Q: What does Meep, on r²SCAN with the gap of HSE06 give for SrLaZnRuO6 (space group Pc, #7)?
A: The wire-grid extinction ratio at 365 nm is 5.6 dB and the wire-grid transmittance at 365 nm is 86 %.

Q: What does Meep, on r²SCAN give for rock-salt YN (space group Fm-3m, #225) (gap: own, wavelength: 365, period: 100, width: 30, height: 150)?
A: The wire-grid extinction ratio at 365 nm is 11.5 dB and the wire-grid transmittance at 365 nm is 75 %.

Task: estimate the Meep, on r²SCAN+U result for FeVMoO7 (space group P-1, #2) (gap: own, wavelength: 365, period: 100, width: 30, height: 150).
Answer: wire-grid extinction ratio at 365 nm 7.2 dB and wire-grid transmittance at 365 nm 83 %

Q: What does Meep, on r²SCAN+rVV10 with the gap of HSE06 give for Cu2CdGeTe2Se2 (space group C2, #5)?
A: The wire-grid extinction ratio at 365 nm is 17.6 dB and the wire-grid transmittance at 365 nm is 72 %.

Task: estimate the Meep, on r²SCAN+rVV10 result for SrPd6Sn4 (space group P-6m2, #187).
Answer: wire-grid extinction ratio at 365 nm 20.3 dB and wire-grid transmittance at 365 nm 64 %

Task: estimate the Meep, on r²SCAN+U with the gap of HSE06 result for Ca4Ti4O11 (space group P1).
Answer: wire-grid extinction ratio at 365 nm 1.9 dB and wire-grid transmittance at 365 nm 91 %

Q: What does Meep, on r²SCAN give for KCu4S3 (space group P4/mmm, #123)?
A: The wire-grid extinction ratio at 365 nm is 7.0 dB and the wire-grid transmittance at 365 nm is 84 %.